Calculated properties

* Sr2MnRh3As4 (P-4m2): DFT-r2SCAN bulk modulus B_0 100 GPa
* CeSi5 (Immm): DFT-r2SCAN dip position in the reflection spectrum 450 nm, minimum reflectance of the dip 57 %
* LaTiN2 (P4/nmm): DFT-r2SCAN optical dielectric constant (real part, 633 nm) -2.3, absorptive part ε_2 of the complex permittivity for 633 nm light 4.3
* Ti5CrRu4 (P4/mmm): DFT-r2SCAN g(E_F) 0.44 per eV per atom
* C13H9NO2 (P21): r2SCAN+rVV10 electron effective mass 4.10 mₑ
* Ta2CTeS (P3m1): r2SCAN+rVV10 imaginary dielectric function ε_2 (interband only) at 3 eV 14, imaginary dielectric function ε_2 (interband only) at 5 eV 11
* PuCdPN (R-3m): DFT-r2SCAN number of 3p electrons per phosphorus atom in filled states 4.3, DOS-weighted average of E − E_F over occupied P 3p states -2.81 eV, number of 2p electrons per nitrogen atom in filled states 3.8, DOS-weighted average of E − E_F over occupied N 2p states -2.75 eV
* Y2Ni3PtIn2 (P3m1): DFT-r2SCAN ⟨V_Bader⟩(Y) 14.9 Å³, ⟨V_Bader⟩(Ni) 17.0 Å³, ⟨V_Bader⟩(Pt) 25.2 Å³, ⟨V_Bader⟩(In) 20.2 Å³